Calculated properties

At the a learned potential, on a structure that the potential relaxed and DFT didn't level, orthorhombic Ni3BeSi2 (nickel beryllium silicide) (No. 63) shows a V_MLIP (MLIP-relaxed geometry, not DFT-relaxed) of 10.20 Å³/atom, a ΔEf with both energy and relaxation from an ML potential instead of DFT of -0.454 eV/atom and a machine-learned force field energy above the hull of competing phases (MLFF-optimised geometry, not optimised by DFT) of 51 meV atom⁻¹.